First-principles data

transition-state theory on rev-vdW-DF2//r²SCAN+rVV10 predicts that the reaction HfCp(NMe2)3 → C11H22HfN3* + H* (by C-H scission; HfCp(NMe2)3 = (cyclopentadienyl)tris(dimethylamido)hafnium) at a full inhibitor layer of aniline (bound by aniline → C6H6N* + ½ H2; 2.7 per nm²) on bare W(110) (1.48 nm² cell, gas at 10 Pa) (remark: not checked against measurements; a product has no bond to the surface, and might desorb; with estimated vibrations) has a log10 of the reverse rate constant in s⁻¹ (250 °C) of 8.7.
HSE06-D3(BJ)//r²SCAN+rVV10 predicts that the reaction [C6H7N]* + HfCl4 → [C6H7N]·HfCl4 at a full inhibitor layer of aniline (bound by aniline → aniline*; 3.3 per nm²) on amorphous HfO2 with a surface F density of 6.7 nm⁻² (1.19 nm² surface unit cell) (remark: not checked against measurements; one patch of a glass that a learned potential made; the slab has a lower form) has a reaction energy (from the separated reactants to the adsorbed products) of -0.54 eV and a reaction energy (from the separated reactants to the separated products) of 0.87 eV.
optB88-vdW//r²SCAN+rVV10 predicts that an inhibitor layer of pinacolborane (bound by HBpin → HBpin*) on clean (100)-oriented TiN surface (1.78 nm² surface unit cell) (remark: r2SCAN+rVV10 missed its lab check on layers' densities and losses; its electronic state is in doubt) has a reaction energy per added molecule (from 0 to 0.6 per nm²) of -1.54 eV.
transition-state theory on optB88-vdW//r²SCAN+rVV10 gives the reaction NiCp2 → C10H9Ni* + H* (by C-H scission; NiCp2 = bis(cyclopentadienyl)nickel) at a full inhibitor layer of aniline (bound by aniline → C6H6N* + ½ H2; 1.9 per nm²), less one molecule per cell, on Ru(0001) (clean surface) (surface cell area 1.57 nm², p = 10 Pa) (remark: not checked against measurements; a higher saddle may lie on the way; assumes that the H is carried off; with estimated vibrations) a log10 of the net rate per site in s⁻¹, ignoring competing reactions (150 °C) of 4.3, a log10 of the net rate per site in s⁻¹, ignoring competing reactions (250 °C) of 4.2 and a log10 of the net rate per site in s⁻¹, ignoring competing reactions (350 °C) of 4.2.
transition-state theory on HSE06-D3(BJ)//r²SCAN+rVV10 predicts that dicarbonyl(methylcyclopentadienyl)(nitrosyl)molybdenum adsorbed on a full inhibitor layer of bis(dimethylamino)dimethylsilane (bound by SiMe2(NMe2)2 + H* → SiC4H12N* + C2H7N; 2.1 per nm²) on a-SiO2 (4.1 OH/nm²) (surface cell area 1.45 nm², p = 10 Pa) (remark: not checked against measurements; one patch of a glass that a learned potential made; the slab has a lower form; with estimated vibrations) has a log10 of the equilibrium fractional coverage by the intact molecule, ignoring reactions (250 °C) of -6.9.
r²SCAN+rVV10 predicts that tricarbonyl(trimethylenemethane)ruthenium adsorbed on a full inhibitor layer of aniline (bound by aniline → C6H6N* + ½ H2; 3.7 per nm²), less one molecule per cell, on bare Cu(110) (1.08 nm² cell) (remark: not checked against measurements) has a molecular adsorption energy (negative if bound) of -0.80 eV.